{"formula": "Co", "sg": "P63/mmc", "case": "(0001) cleavage, fracture between adjacent planes of atoms initially 1.98 Å apart", "xc": "GGA-PBEsol", "decohesion stress at 0.15 Å opening without atomic relaxation [GPa]": 21.1, "decohesion stress at 0.3 Å opening without atomic relaxation [GPa]": 31.4, "decohesion stress at 0.45 Å opening without atomic relaxation [GPa]": 35.7, "decohesion stress at 0.54 Å opening without atomic relaxation [GPa]": 36.3, "decohesion stress at 0.6 Å opening without atomic relaxation [GPa]": 36.1, "decohesion stress at 0.8 Å opening without atomic relaxation [GPa]": 32.9}
{"formula": "Cu", "sg": "Fm-3m", "case": "cleavage through a sheet of P on Cu sites in the (111) plane, 4.52 P per nm² or 1 per 4 primitive cells of the plane, neutral cell, cut between atomic planes 2.06 Å apart", "xc": "r2SCAN meta-GGA", "decohesion stress at 0.25 Å opening without atomic relaxation [GPa]": 15.4, "decohesion stress at 0.45 Å opening without atomic relaxation [GPa]": 18.0, "decohesion stress at 0.65 Å opening without atomic relaxation [GPa]": 17.0, "decohesion stress at 0.9 Å opening without atomic relaxation [GPa]": 14.0, "decohesion stress at 1.4 Å opening without atomic relaxation [GPa]": 7.97, "decohesion stress at 2.2 Å opening without atomic relaxation [GPa]": 2.78}
{"formula": "Ru", "sg": "P63/mmc", "case": "cleavage along a (0001) plane doped with Ca at Ru sites, Ca coverage 3.95 atoms nm⁻² or 1 per 4 primitive 1×1 cells, no net cell charge, cleavage through a 2.13 Å interlayer gap", "xc": "r2SCAN meta-GGA", "decohesion stress at 2.2 Å opening without atomic relaxation [GPa]": 7.09}
{"formula": "Al", "sg": "Fm-3m", "case": "cleavage along a (111) plane doped with Si at Al sites, Si coverage 3.63 atoms nm⁻² or 1 per 4 primitive 1×1 cells, no net cell charge, cleavage through a 2.30 Å interlayer gap", "xc": "r2SCAN meta-GGA", "decohesion stress at 0.25 Å opening without atomic relaxation [GPa]": 10.9, "decohesion stress at 0.45 Å opening without atomic relaxation [GPa]": 13.1, "decohesion stress at 0.65 Å opening without atomic relaxation [GPa]": 12.3, "decohesion stress at 0.9 Å opening without atomic relaxation [GPa]": 9.79, "decohesion stress at 1.4 Å opening without atomic relaxation [GPa]": 5.60, "decohesion stress at 2.2 Å opening without atomic relaxation [GPa]": 2.39}
{"formula": "Si", "sg": "Fd-3m", "case": "cleavage along a (111) plane doped with Ge at Si sites, Ge coverage 1.95 atoms nm⁻² or 1 per 4 primitive 1×1 cells, no net cell charge, cleavage through a 2.36 Å interlayer gap", "xc": "r2SCAN meta-GGA", "decohesion stress at 2.2 Å opening without atomic relaxation [GPa]": 2.60}